c-BAs, Ge-vacancy pair (Ge$_{\mathrm{B}}$–v$_{\mathrm{B}}$), in the lowest form on its migration path
functional: DFT (r2SCAN)
remark: not checked against measurements
ΔV$_{rel}$ (q = -2, E$_{F}$ = E$_{V}$): 13.7 Å^3
relaxation volume in charge state -2 with the Fermi level at the conduction band minimum: 16.0 Å^3

SiO$_{2}$ on (001)-oriented Si, Si atom (bonded to 1 Br at 2.22 Å and 3 Si at 2.32 to 2.40 Å; bonded to the added Br; 0.9 Å into the Si from the interface) at a Si dangling bond (backed by three Si, a model of the Pb1 centre) with added Br (charge 0; at the interface) in a stack
functional: r²SCAN ΔSCF on HSE06 geometries
remark: atoms' shifts narrowly missed their lab check; one small model of the interface; the frozen core made Si's shifts 12% too large in test molecules
Si 2p binding energy shift with respect to the same atom without the defect: 0.57 eV

wurtzite AlN (space group P6$_{3}$mc, hexagonal), B-vacancy pair (B$_{\mathrm{Al}}$–v$_{\mathrm{N}}$), charge -1, C1 symmetry, local vibrational mode: the only one, mostly of atoms other than the defect's B, in a phonon gap
functional: RPBE at r²SCAN's lattice
remark: its lab check passed, but had no case like this
harm. freq.: 590 1/cm

gaseous GeCl2(NH2), name: amidodichlorogermanium
functional: G0W0@ωB97X-D3(BJ)//ωB97X-D3(BJ)
remark: not checked against measurements
binding energy of occupied level 13, counted from the highest, with levels of like energy grouped: 17.7 eV
binding energy of occupied level 14, counted from the highest, with levels of like energy grouped: 18.1 eV
binding energy of occupied level 15, counted from the highest, with levels of like energy grouped: 24.8 eV
binding energy of occupied level 16, counted from the highest, with levels of like energy grouped: 25.4 eV
binding energy of occupied level 17, counted from the highest, with levels of like energy grouped: 27.5 eV

Al-terminated D0₂₃-ZrAl$_{3}$(110) with adsorbed Al(CH$_{3}$CH(CH$_{2}$)CH$_{3}$)3Cl
functional: optB88-vdW//rev-vdW-DF2
remark: the same calculation in rev-vdW-DF2 missed its lab check
reaction energy to form it from solid aluminum and gaseous CH$_{4}$, HCl and H$_{2}$: 4.42 eV

W$_{2}$C (space group P$\bar{3}$1m, trigonal), Re diffusing by the vacancy mechanism, on W's site, paired with a vacancy of W
functional: RPBE on r²SCAN geometries
remark: not checked against measurements; activation energies built on it missed their lab check
migration energy along [001]: 2.75 eV
upper bound on the migration barrier for three-dimensional diffusion: 3.14 eV
energy of the highest solute–vacancy exchange transition state above the lowest-energy solute–vacancy pair: 2.72 eV

rutile-phase TiO$_{2}$ containing 1 B and 1 Ta in place of Ti atoms per 16 formula units, lowest arrangement found, stress-free, space group P1, the ideal rutile cell's axes a ≤ b
functional: r²SCAN+rVV10
remark: not checked against measurements; the rutile cell can't hold a distortion that may lower it; the cell is polar, so this may be a frozen ferroelectric's response; undoped rutile TiO2 comes out much too soft; includes local shifts around the defects
ionic polarization P$_{ion}$ (nominal charges): 15.5 μC cm⁻²

reaction Ru(acac)2(CO)2* → Ru(acac)2(CO)* + CO* on Ru(0001) precovered with 3.8 NH per nm², 1.59 nm² cell, acac: acetylacetonate
functional: harmonic transition-state theory on r²SCAN+rVV10//rev-vdW-DF2
remark: the same calculation in rev-vdW-DF2 missed its lab check on clean surfaces' barriers; any barrier to entering the layer is left out; may be too fast, as any rise to the separated fragments isn't counted
log10 of the reactive sticking coefficient at 300 °C, neglecting site blocking by the layer: 0.0

hexagonal La2O3 (space group P-3m1), Si on La's site next to Sr on La's site, charge -2, atom: Si with 3 O at 1.71 to 1.82 Å, part of the defect
functional: DFT (r2SCAN)
ground-state Bader charge of Si: 1.77 e

glassy Ga$_{2}$O$_{3}$, O atom (bonded to 3 Ga at 1.86 to 1.94 Å), defect-free, quenched sample 5
functional: LAK on r²SCAN geometries
remark: such values missed their lab check; a learned potential made the glass
¹⁷O quadrupolar coupling constant C_Q: 5.09 MHz

hydroxylated α-Al2O3(0001), with 15.3 bridging OH per nm², Hf atom (in Cl2Hf; bonded to 2 Cl, and to 3 O of the surface) of the adsorbed product of the step O-H* + O-HfCl3* → (O)2HfCl2* + HCl (earlier: HfCl4 binds at O-H and loses Cl as HCl), coverage 0.73 per nm²
functional: r²SCAN ΔSCF on r²SCAN+rVV10 geometries
remark: its lab check passed, but had no case like this; its calibration, in a metal, may not carry over; the product may have lower forms; less sure for a transition metal in a compound
E$_{B}$(Hf 4f7/2) (adsorbate-free surface E$_{vac}$ = 0, calibrated to one experimental line): 20.70 eV

WS$_{2}$ monolayer, one impact of a neutral 15 eV Ar atom, incident along the normal, aimed at a point 0.1 Å from the highest atom, which is S, on a line that passes 0.10 Å from S at the top and 1.73 Å from W 1.6 Å below the top, slab at 0 K, at the moment of the greatest force on the projectile
functional: DFT (r2SCAN)
remark: not checked against measurements; one trajectory, not a mean
relative potential energy (reference: substrate at rest, projectile far from the surface): 7.77 eV

β-Si$_{3}$N$_{4}$(0001) terminated with 6.0 OH and 6.0 NH per nm², at an adsorbed HF coverage of 4.0 per nm², removal of one surface atom as NH3(g), 1.50 nm² cell
functional: rev-vdW-DF2//r²SCAN+rVV10
remark: not checked against measurements; a rebuilt layer, which a real surface needn't reach; an upper bound; the starting surface has a lower form
ΔE$_{rem}$ (minimum over sites found, any ligands supplied by the surface): 0.50 eV

bilayer of a-Al$_{2}$O$_{3}$ on top of a-SiO$_{2}$, O atom (bonded to 3 Al at 1.80 to 1.81 Å; 2.7 Å from the defect's centre; 0.5 Å into the amorphous Al2O3 from the interface) at interstitial H (charge -1; 1.4 Å into the amorphous SiO2 from the interface) in a stack
functional: r²SCAN ΔSCF on HSE06 geometries
remark: atoms' shifts narrowly missed their lab check; one small model of the interface
O 1s binding energy shift with respect to the same atom without the defect: -1.01 eV

monoclinic HfO2 (space group P21/c), W on Hf's site next to a vacancy of O, charge 0, spin 1, on the O site with 4 Hf at a mean 2.20 Å, about C1 symmetry, nucleus: Hf with 6 O at 2.01 to 2.27 Å, 3.32 Å from the atom with the most spin
functional: DD-PBE0 on HSE06 geometries
net unpaired spin inside the atomic Voronoi polyhedron: -0.019 electrons

(Li, Nb)-codoped GaN in the rocksalt structure (16.7% and 16.7% of cation sites, respectively), stress-free, one quasi-random Ga32Li8Nb8N48 cell
functional: DFT-PBEsol
remark: the same calculation in HSE06 missed its lab check
computed bandgap (counting any defect levels): 1.23 eV